First-principles data

PBEsol gives Co3GeSi2 [Cmmm] (+2% biaxial strain in the (010) plane, other dimensions held) (remark: doubtful) an E_strain of 10.91 meV per atom.
PBEsol predicts that MoP [P63/mmc] has a heat of formation of -0.09 eV/atom.
PBEsol predicts that a sheet of HfTaSSe3 (+1.6% biaxial strain in its plane) has a ⟨dNN⟩ of 2.544 Å, a height difference Δz between the highest and lowest atoms of 3.219 Å, a shortest bond length from S to its first coordination sphere of 2.467 Å and a maximum first-shell S–neighbour separation r_max of 2.521 Å.
MACE-MPA-0 (machine-learned potential) predicts that MoNi [P4/mmm] has a mean atomic volume of 13.4 Å³/atom.